Relaxed structures from a DFT study of the reaction Si-C + HCl → Si-Cl + H-C of one molecule with one Si-C bond in amorphous SiOCN with 11% H (modelled as Si40O40N18C10H14)

They can include metastable forms, forms that only their symmetry keeps from distorting, and reference structures, such as a clean host or a free molecule. Many lattices were held, and may come from another functional. Learned potentials proposed many of the starting structures, and made any amorphous part.

A cell of the film with the gas or its products, at a minimum along the reaction's path (10 C, 1 Cl, 15 H, 18 N, 40 O and 40 Si atoms), relaxed in r2SCAN+rVV10:
124
Lattice="11.6475 0.0188 0.1176 0.0186 11.5256 -0.0268 0.1177 -0.0266 11.4698" pbc="T T T"
O 2.489 11.375 0.009
H 6.297 3.039 0.248
O 0.15 4.094 0.283
N 4.056 5.849 0.337
Si 7.437 5.014 0.386
Si 5.259 7.091 0.596
C 9.311 5.049 0.707
O 11.575 6.894 0.697
Si 8.061 7.777 0.771
O 7.478 9.286 0.826
O 0.155 0.743 0.905
Si 10.359 3.516 0.909
N 6.564 3.646 1.029
N 6.853 6.534 1.014
H 3.732 8.917 0.984
Si 8.159 10.759 1.128
Si 11.321 10.759 1.346
C 4.442 8.398 1.637
Si 3.371 5.186 1.777
O 1.766 5.29 1.76
N 9.718 10.403 1.869
O 3.914 3.689 2.006
Si 0.691 6.499 2.011
H 5.164 9.155 1.954
N 9.095 7.582 2.106
O 7.335 0.042 2.289
Si 5.476 3.305 2.329
O 0.728 10.304 2.342
Si 9.395 5.915 2.366
O 5.354 1.703 2.587
H 11.417 2.191 2.674
C 10.64 2.963 2.72
N 1.685 7.763 2.801
Si 9.533 9.027 2.92
O 3.848 6.101 3.026
Si 3.456 7.694 3.034
H 9.741 2.456 3.105
O 8.289 5.067 3.221
C 10.978 5.934 3.251
Si 6.247 0.559 3.359
Si 0.836 9.131 3.43
O 5.891 4.236 3.62
O 5.437 10.715 3.746
N 10.876 8.705 3.927
O 8.224 9.172 3.878
Si 11.118 4.27 4.014
H 7.545 2.352 4.217
Si 7.007 5.253 4.193
O 6.667 6.859 4.24
H 1.826 3.982 4.317
Si 10.662 7.15 4.636
N 3.931 8.339 4.555
C 6.923 1.598 4.718
O 1.576 9.857 4.654
N 0.959 4.228 4.788
Si 7.709 7.985 4.876
Si 5.003 9.691 4.936
H 6.096 2.134 5.194
O 10.069 4.359 5.294
N 9.097 6.988 5.394
H 7.541 1.177 5.49
O 0.157 6.833 5.612
O 7.494 4.85 5.715
O 2.611 6.101 5.792
Si 1.101 5.533 5.908
Si 3.369 7.505 6.018
C 6.629 9.066 5.953
N 3.96 10.582 5.993
Cl 9.088 11.139 6.035
Si 9.025 5.325 6.089
Si 2.285 10.133 6.051
O 4.741 7.061 6.727
O 1.43 11.33 6.789
Si 7.327 10.545 6.937
N 2.423 8.626 6.955
O 6.001 0.023 7.198
Si 5.926 8.015 7.259
H 3.638 2.002 7.387
O 0.659 5.133 7.411
Si 4.644 10.69 7.564
N 9.512 5.121 7.728
H 2.262 3.014 7.869
C 2.853 2.131 8.147
O 6.877 6.958 8.08
Si 1.861 0.536 8.241
N 5.289 9.22 8.277
H 8.889 5.597 8.386
Si 11.042 4.891 8.517
O 7.847 10.482 8.468
Si 2.408 9.097 8.61
C 3.196 10.848 8.739
O 9.508 1.201 8.961
O 0.85 9.205 9.007
O 4.678 5.79 9.077
N 11.546 3.395 9.289
Si 6.211 6.302 9.425
Si 8.871 11.27 9.438
O 10.059 10.172 9.498
C 0.501 0.523 9.582
H 7.291 4.255 9.582
Si 10.776 1.898 9.743
O 3.26 8.241 9.718
O 11.009 5.954 9.768
Si 4.835 8.779 9.846
Si 3.54 2.344 9.879
Si 11.597 10.305 9.909
O 2.196 4.936 10.034
N 7.191 5.102 10.142
O 4.435 3.619 10.236
O 4.534 1.133 10.342
Si 3.815 5.123 10.279
Si 1.122 3.756 10.427
Si 3.828 11.211 10.418
N 5.839 7.609 10.484
O 4.896 10.084 10.833
H 6.958 -0.01 10.921
N 2.106 2.409 10.876
O 9.218 7.481 10.981
C 8.04 0.143 11.066
Si 1.381 0.887 11.182
Si 10.413 6.348 11.226
H 8.187 1.205 11.274
O 10.154 2.29 11.26
O 11.709 9.886 11.469

A cell of the film after the reaction (10 C, 1 Cl, 15 H, 18 N, 40 O and 40 Si atoms), relaxed in r2SCAN+rVV10:
124
Lattice="11.6475 0.0188 0.1176 0.0186 11.5256 -0.0268 0.1177 -0.0266 11.4698" pbc="T T T"
O 2.488 11.374 0.008
H 6.306 3.037 0.243
O 0.151 4.092 0.284
N 4.059 5.846 0.336
Si 7.441 5.016 0.384
Si 5.26 7.09 0.595
C 9.313 5.05 0.706
O 11.578 6.894 0.698
Si 8.062 7.778 0.775
O 7.478 9.287 0.837
O 0.156 0.741 0.904
Si 10.36 3.516 0.909
N 6.57 3.647 1.025
N 6.855 6.534 1.014
H 3.731 8.915 0.984
Si 8.161 10.76 1.135
Si 11.325 10.756 1.344
C 4.442 8.396 1.636
Si 3.374 5.183 1.776
O 1.769 5.286 1.76
N 9.723 10.4 1.868
O 3.919 3.686 2.003
Si 0.694 6.496 2.011
H 5.164 9.154 1.952
N 9.098 7.58 2.109
O 7.351 0.047 2.304
Si 5.481 3.305 2.322
O 0.734 10.299 2.338
Si 9.399 5.914 2.366
O 5.365 1.702 2.577
H 11.422 2.192 2.671
C 10.642 2.962 2.72
N 1.688 7.759 2.801
Si 9.537 9.026 2.921
O 3.852 6.099 3.024
Si 3.459 7.692 3.034
H 9.746 2.451 3.106
O 8.293 5.066 3.221
C 10.981 5.933 3.251
Si 6.249 0.56 3.364
Si 0.839 9.129 3.428
O 5.896 4.237 3.613
O 5.438 10.713 3.743
N 10.88 8.704 3.927
O 8.228 9.172 3.879
Si 11.12 4.269 4.014
Si 7.01 5.253 4.191
O 6.671 6.859 4.24
H 7.558 2.338 4.25
H 1.828 3.98 4.319
Si 10.665 7.149 4.636
N 3.934 8.337 4.555
O 1.581 9.857 4.65
C 6.89 1.611 4.733
N 0.961 4.226 4.79
Si 7.712 7.985 4.876
Si 5.005 9.69 4.935
H 6.05 2.176 5.147
O 10.071 4.358 5.294
N 9.099 6.988 5.394
H 7.45 1.201 5.554
O 0.16 6.832 5.612
O 7.496 4.849 5.713
O 2.613 6.098 5.794
Si 1.103 5.532 5.909
Si 3.371 7.504 6.018
C 6.63 9.067 5.953
Si 2.286 10.132 6.05
N 3.962 10.58 5.992
Cl 9.067 11.171 6.012
Si 9.026 5.324 6.089
O 4.744 7.062 6.727
O 1.43 11.329 6.787
Si 7.325 10.553 6.931
N 2.424 8.625 6.953
O 5.996 0.024 7.204
Si 5.928 8.017 7.259
H 3.637 2.001 7.385
O 0.66 5.132 7.412
Si 4.642 10.688 7.565
N 9.512 5.12 7.728
H 2.261 3.012 7.867
C 2.852 2.129 8.145
O 6.88 6.96 8.08
Si 1.86 0.534 8.239
N 5.289 9.22 8.277
H 8.888 5.594 8.386
Si 11.042 4.891 8.517
O 7.855 10.482 8.457
Si 2.407 9.096 8.608
C 3.194 10.846 8.738
O 9.505 1.201 8.964
O 0.847 9.204 9.002
O 4.68 5.79 9.076
N 11.545 3.396 9.291
Si 6.213 6.303 9.425
Si 8.87 11.27 9.438
O 10.058 10.173 9.502
C 0.5 0.523 9.581
H 7.288 4.255 9.582
Si 10.774 1.898 9.744
O 3.258 8.24 9.716
O 11.009 5.956 9.768
Si 4.833 8.778 9.845
Si 3.54 2.343 9.877
Si 11.598 10.305 9.908
O 2.197 4.936 10.034
N 7.194 5.104 10.141
O 4.436 3.618 10.231
O 4.533 1.131 10.34
Si 3.817 5.122 10.278
Si 1.122 3.756 10.427
Si 3.826 11.21 10.417
N 5.839 7.609 10.484
O 4.893 10.082 10.834
N 2.106 2.408 10.874
H 6.972 11.498 10.897
O 9.219 7.484 10.985
C 8.034 0.138 11.067
Si 1.38 0.887 11.18
Si 10.415 6.35 11.227
H 8.169 1.203 11.271
O 10.154 2.289 11.262
O 11.714 9.883 11.467
